Computed values

| crystal | symmetry | theory | net spin moment [Bohr magnetons per atom] |
|---|---|---|---|
| ZnLaGeO | P4/nmm, #129 | DFT (r2SCAN) | 0.0 |
| Hg3O | C2/c | rev-vdW-DF2 | 0.0 |
| ScGeS3 | R-3, #148 | DFT-LDA | 0.0 |
| Ta2SiTe2 | R3m, #160 | DFT (PBEsol) | 0.0 |